Simulation summary

With DFT-r2SCAN, we obtain for Ti4Ru7Sb6 (space group Im-3m) a reflectance dip wavelength of 670 nm and a reflectance at the dip minimum of 51 %.
With DFT-r2SCAN, we obtain for Sc2Mg2Ag2CdTl (space group P-4m2) a reflectance dip wavelength of 540 nm and a reflectance at the dip minimum of 36 %.
With r²SCAN+rVV10, we obtain for Cs3AgPo (space group P63/m) a reflectance dip wavelength of 620 nm and a reflectance at the dip minimum of 14 %.
With r²SCAN+rVV10, we obtain for La2PtTe (space group R3m) a reflectance dip wavelength of 620 nm and a reflectance at the dip minimum of 19 %.
With DFT-r2SCAN, we obtain for ScZrFeRh (space group P4mm) a reflectance dip wavelength of 440 nm and a reflectance at the dip minimum of 46 %.
With DFT-r2SCAN, we obtain for Sc2RuZn4 (space group P4/nmm) a reflectance dip wavelength of 400 nm and a reflectance at the dip minimum of 52 %.
Calculations on BaGaGe (space group P63/mmc) with DFT-r2SCAN yield a reflectance dip wavelength of 480 nm and a reflectance at the dip minimum of 37 %.
With DFT-r2SCAN, we obtain for Sc2Ni (space group Fd-3m) a reflectance dip wavelength of 650 nm and a reflectance at the dip minimum of 50 %.